Computed values

amorphous HfO2 film surface with an areal OH density of 6.7/nm², (cyclopentadienyl)tris(dimethylamido)hafnium adsorbed on a full inhibitor layer of octylphosphonic acid (bound by OctPO3H2 + OH* → PC8H17O3* + H* + H2O; 5.0 per nm²), less one molecule per cell,, 1.19 nm² cell, gas at 10 Pa
functional: transition-state theory on optB88-vdW//r2SCAN+rVV10
remark: not checked against measurements; one patch of a glass that a learned potential made; the reference layer relaxed to a lower form; with estimated vibrations
common logarithm of the fraction of sites occupied by the intact molecule at equilibrium at 250 °C, disregarding reactions: -5.5